rev-vdW-DF2 run on Ta(NH3)Cp(CO)2 adsorbed on N-terminated ε-TaN(10-11) (remark: a bond is so stretched that an adsorbate may be little more than its pieces; a pose with a barely broken bond is lower; some starts fell apart, so it may be short-lived) finished: shortest bond from adsorbate Ta to surface N = 2.02 Å, shortest bond from adsorbate Ta to surface Ta = 3.06 Å, shortest bond from adsorbate C to surface Ta = 2.08 Å, shortest bond from adsorbate O to surface Ta = 2.14 Å, longest Ta-C bond length within the adsorbate = 2.48 Å, longest C-C bond length within the adsorbate = 1.43 Å